## C4Hf2MoNb in No. 160
HSE06 results
calculated E_gap: 0.00 eV

## AuCu5Ga6Mn6 in No. 189, two widely spaced dopants
HSE06 results
remark: doubtful: it includes the strain energy of another functional's geometry
pair interaction energy (negative = attractive): 0.079 eV

## Hf3P in No. 63
PET-MAD-S 1.6 (machine-learned potential) results
bulk modulus B_0: 121 GPa

## Ge4N4OS in No. 8
LDA results
enthalpy of formation: -0.55 eV/atom

## U2RhC2 in I4/mmm, B substituting for C, 1 in 10
BEEF-vdW results
near-Fermi-level density of states (DOS, window half-width ≈ 0.4 eV): 1.454 states/eV per atom
spin polarization near E_F: 61.84 %
net spin magnetic moment per cell: 10.93 Bohr magnetons
largest local spin magnetic moment μ_spin: 1.205 Bohr magnetons

## Ir3Co11 in P-6m2
MACE-MPA-0 (machine-learned potential) results
elastic constant C44: 86.92 GPa
Poisson's ratio (Voigt–Reuss–Hill average): 0.294

## In2Pd, (111) film, thickness ≈ 7 Å, Cd substituted for the outermost In
r2SCAN results
remark: doubtful
near-Fermi-level density of states (DOS, window half-width ≈ 0.2 eV): 0.455 states/eV per atom

## CdF6Ni in No. 148, silver dopant on a cadmium site (AgCd), site fraction 1/4
BLYP results
net spin magnetic moment per cell: 1 Bohr magnetons
largest local spin magnetic moment μ_spin: 0.460 Bohr magnetons

## Cu2Ta in No. 191
EAM (force field) results
VRH shear modulus G: 52.61 GPa
E_VRH: 140.0 GPa
elastic constant C11: 205.2 GPa
elastic constant C12: 91.20 GPa
elastic constant C13: 87.57 GPa
elastic constant C33: 315.6 GPa

## Al7As4GaSb4 in No. 146, neutral aluminum vacancy (VAl) (site 1 of 3), cell size N_atoms = 32
r2SCAN results
calculated E_gap (HOMO-LUMO): 0.000 eV

## NbRuCoAg in Pmmm
r2SCAN results
bulk modulus B_0: 192 GPa

## Ir7Nb in No. 225, nickel dopant on an iridium site (NiIr) (next to 12 Ir), site fraction 1/28
SevenNet-0 (machine-learned potential) results
substitution energy: 0.34 eV

## F6SrVZn(11-20) surface in No. 149, 5.4 Å thick
PBEsol results
ionization potential (IP): 3.52 eV

## AgCoCu2(11-20) surface in No. 160, 7.8 Å thick
HSE06 results
remark: doubtful: it includes the strain energy of another functional's geometry
specific surface energy: 1.00 J/m²

## Al2AsInSb2(010) surface in No. 44, 12.9 Å thick
PBEsol results
electron affinity (EA): 4.26 eV

## TiMoSn in I4/mmm, (110) surface, 4.4 Å film
SCAN+rVV10 results
work function: 4.26 eV

## Pd8SbTe2 in No. 12
optPBE-vdW results
remark: doubtful: it includes the strain energy of another functional's geometry
enthalpy of formation: -0.26 eV/atom

## CaCu2O3 in No. 59, zirconium dopant on a calcium site (ZrCa), site fraction 1/8
HSE06 results
near-Fermi-level density of states (DOS, window half-width ≈ 0.4 eV): 0.173 states/eV per atom

## Ba4IrCuZn2 in P-6m2, neutral Ba vacancy (next to 3 Ir and 3 Zn), 32-atom cell, from the pure elements
optPBE-vdW results
remark: doubtful: it includes the strain energy of another functional's geometry
ΔE_f: 2.10 eV

## Pt2Si2TiZr(010) surface in No. 26, 7.4 Å thick
LDA (VWN) results
calculated E_gap: 0.00 eV

## MgSc4Zr(110) surface in No. 123, 11.3 Å thick
PBEsol results
near-Fermi-level density of states (DOS, window half-width ≈ 0.2 eV): 1.729 states/eV per atom

## CdHgSTe in Pm, neutral Hg-on-Cd antisite (next to 2 S and 2 Te), 24-atom cell, from the pure elements
r2SCAN-L results
remark: doubtful: it includes the strain energy of another functional's geometry
ΔE_f: 1.02 eV

## Ru2Al3 in I4/mmm, Pt substituting for Al (next to 6 Al and 8 Ru), 6.67% Pt
mBEEF results
near-Fermi-level density of states (DOS, window half-width ≈ 0.4 eV): 0.229 states/eV per atom

## TiTaMo4 in Cmmm, neutral Ti vacancy, 36-atom cell, from the pure elements
r2SCAN results
ΔE_f: 4.59 eV

## Pb5Se6Sn in No. 164, neutral lead vacancy (VPb) (site 1 of 3), cell size N_atoms = 36
HSE06 results
remark: doubtful
calculated largest spacing between adjacent energy levels near the Fermi level: 0.755 eV

## Ag2CO3 in No. 174, boron dopant on a carbon site (BC) (site 1 of 3), site fraction 1/6
SevenNet-l3i5 (machine-learned potential) results
substitution energy: -2.05 eV

## Li2Na2P2Sr(11-20) surface in No. 166, 4.4 Å thick
rev-vdW-DF2 results
ionization potential (IP): 3.10 eV

## WMo in Fd-3m, (111) surface, 14.5 Å film
TM results
near-Fermi-level density of states (DOS, window half-width ≈ 0.2 eV): 0.490 states/eV per atom

## Al4PtRu3 in No. 166
PET-MAD-S 1.6 (machine-learned potential) results
enthalpy of formation: -0.90 eV/atom

## Ca2LaO6Sb in No. 14
PBEsol results
enthalpy of formation: -2.68 eV/atom

## ordered Mg0.5Cd0.5Se in No. 156, phosphorus dopant on a selenium site (PSe) (site 5 of 6), site fraction 1/24
M05 results
remark: doubtful: the result may have an error that comes from the set-up or the analysis
calculated largest spacing between adjacent energy levels near the Fermi level: 1.655 eV

## CoFe in No. 221, beryllium dopant on an iron site (BeFe), site fraction 1/16
PBEsol results
unit-cell edge length a: 2.787 Å
⟨d⟩ from the doped site to its 8 NNs: 2.391 Å
change in cell volume per atom: -1.155 %